Calculated properties

Crystal; Symmetry; Functional; Electronic part of the relative permittivity at the r²SCAN level; expt.
LiBTeO5; P-1; r2SCAN; 3.50; -
strontium lanthanum aluminate; Cmcm; r2SCAN; 4.03; SrLaAlO4 (tetragonal, I4/mmm): electronic permittivity 4.2 (along c, infrared reflectance)
Hf4Zr16O37S; P1; r2SCAN; 5.62; -
YBi2ScO8; C2/c; r2SCAN; 5.39; -